At the r2SCAN+rVV10 level, the reaction HfCp(NMe2)3 → C11H22HfN3* + H* (by C-H scission; HfCp(NMe2)3 = (cyclopentadienyl)tris(dimethylamido)hafnium) at a full inhibitor layer of ethanethiol (bound by EtSH → C2H5S* + ½ H2; 6.1 per nm²) on clean W(110) (supercell area of 1.48 nm²) (remark: an unconfirmed saddle) shows an atoms-in-molecules (AIM) charge of the reacting W atom at the transition state of 0.20 e, an atoms-in-molecules (AIM) charge of the reacting C atom at the transition state of 0.50 e and an atoms-in-molecules (AIM) charge of the reacting H atom at the transition state of -0.24 e.